Computed values

AlN, layered hexagonal, buckling suppressed by constraint, cation-site dopants Ca (8.33%) and Hf (8.33%), clamped to the wurtzite phase's (0001) plane at +1% biaxial strain, one quasi-random Al40Ca4Hf4N48 cell; r2SCAN+rVV10 (remark: not checked against measurements); lattice constant a: 3.235 Å; lattice constant c: 4.486 Å
rutile TiO2 with 1 In for Ti and 1 P for Ti in 16 formula units, lowest arrangement found, stress-free, space group Cm, the ideal rutile cell's axes a ≤ b; GGA-PBEsol (remark: not checked against measurements); lattice constant a: 4.604 Å; lattice constant b: 4.604 Å; lattice constant c: 2.943 Å; volume per formula unit: 31.19 Å³; largest deviation of a cell angle from 90°: 0.9 degrees
layered hexagonal (held flat) GaN with Be on 25% of the cation sites and Ge on 25% of the cation sites, stress-free, one quasi-random Ga24Be12Ge12N48 cell; r2SCAN+rVV10 (remark: not checked against measurements); lattice constant a: 3.157 Å; lattice constant c: 4.814 Å
Zn0.67Mg0.33O in the NaCl (B1) structure with 4.17% indium on the metal sites and compensating metal vacancies on 2.08% of them, stress-free, one quasi-random Zn29Mg16In2O48 cell; r2SCAN+rVV10 (remark: not checked against measurements); lattice constant a: 4.252 Å
perovskite SrHfO3 with 1 In for Hf and 1 interstitial H in 8 formula units, lowest arrangement found, stress-free, space group P1, pseudocubic axes a ≤ b ≤ c; r2SCAN+rVV10 (remark: not checked against measurements); lattice constant a: 4.074 Å; lattice constant b: 4.089 Å; lattice constant c: 4.101 Å; volume per formula unit: 68.32 Å³; mean bond angle at the anions that join octahedra: 156.3 degrees; largest deviation of a cell angle from 90°: 0.5 degrees
zinc-blende Al0.75Sc0.25N with charge-compensating vacancies on 2.08% of the cation sublattice and 2.08% of the N sublattice, stress-free, one quasi-random Al35Sc12N47 cell; r²SCAN; lattice constant a: 4.498 Å
sphalerite-structure AlN:(Li,Ti) with 2.08 at.% Li and 4.17 at.% Ti relative to all cations, stress-free, one quasi-random Al45Ti2LiN48 cell; LDA (remark: not checked against measurements); lattice constant a: 4.354 Å
(110) rs-MgO/rs-ZnO SL, 2 and 2 cation planes in turn, stress-free, space group Pmmn, pseudocubic axes a ≤ b; r2SCAN+rVV10 (remark: not checked against measurements); lattice constant a: 4.226 Å; lattice constant b: 4.226 Å; lattice constant c: 4.220 Å; volume per formula unit: 18.84 Å³; largest deviation of a cell angle from 90°: 0.2 degrees
rock salt AlN with Sr on 8.33% of the cation sites and Ti on 8.33% of the cation sites, stress-free, one quasi-random Al40Sr4Ti4N48 cell; r²SCAN (remark: not checked against measurements); lattice constant a: 4.199 Å
Zn0.67Mg0.33O in the zinc blende structure with S on 8.33% of anion sites, stress-free, one quasi-random Zn32Mg16O44S4 cell; GGA-PBEsol (remark: not checked against measurements); lattice constant a: 4.617 Å
layered hexagonal (held flat) ZnO with Cd on 25% of the cation sites, clamped to the wurtzite phase's (0001) plane at 0% biaxial strain, one quasi-random Zn36Cd12O48 cell; LDA (remark: not checked against measurements); lattice constant a: 3.278 Å; lattice constant c: 4.824 Å
PtSi (Pnma, no. 62), MnP-type structure, axes b < a < c; GGA-PBEsol (remark: in r2SCAN the structure is unstable, or nearly so, even before it's strained); lattice constant a: 5.579 Å; lattice constant b: 3.609 Å; lattice constant c: 5.921 Å [experimental value: a = 5.93 Å (oP8, on the paper's own axes)]
layered hexagonal (held flat) GaN with Mg on 4.17% of the cation sites and Ta on 2.08% of the cation sites, stress-free, one quasi-random Ga45Mg2TaN48 cell; LDA (remark: not checked against measurements); lattice constant a: 3.294 Å; lattice constant c: 4.653 Å
rock salt AlN with B on 8.33% of the cation sites and La on 8.33% of the cation sites, stress-free, one quasi-random Al40B4La4N48 cell; GGA-PBEsol (remark: not checked against measurements); lattice constant a: 4.206 Å
perovskite-phase NaTaO3, (110) film at -2% biaxial strain, space group Pnma, pseudocubic axes a ≤ b; r2SCAN+rVV10 (remark: not checked against measurements); lattice constant a: 3.859 Å; lattice constant b: 3.859 Å; lattice constant c: 3.790 Å; volume per formula unit: 56.41 Å³; mean bond angle at the anions that join octahedra: 152.9 degrees; largest deviation of a cell angle from 90°: 2.0 degrees
perovskite-phase BaZrO3 with Na occupying 1 of the Ba sites and F occupying 1 of the O sites in 8 formula units, lowest arrangement found, stress-free, space group Amm2, pseudocubic axes a ≤ b ≤ c; GGA-PBEsol (remark: not checked against measurements; its symmetry isn't settled); lattice constant a: 4.164 Å; lattice constant b: 4.164 Å; lattice constant c: 4.182 Å; volume per formula unit: 72.51 Å³; mean bond angle at the anions that join octahedra: 170.1 degrees